| crystal | method | remark | dissociation energy at 0 K [eV] |
|---|---|---|---|
| ZrCl2(NCO)⁻ + Cl dissociation channel of isolated ZrCl3(NCO)⁻ | ωB97M-V//ωB97X-D3(BJ) | not checked against measurements; a ground state's spin is unsure; spin-contaminated | 5.17 |
| the gas-phase dissociation Zn(allyl)2⁺ → Zn(allyl)⁺ + allyl | ωB97M-V//ωB97X-D3(BJ) | not checked against measurements | 1.69 |
| the gas-phase dissociation TaCl2Br3⁻ → TaCl2Br2⁻ + Br | ωB97M-V//ωB97X-D3(BJ) | not checked against measurements; far from the other functionals | 3.49 |
| gas-phase dissociation MoPhF5⁺ (rearranged) → MoF5⁺ + Ph | ωB97M-V//ωB97X-D3(BJ) | not checked against measurements | 3.66 |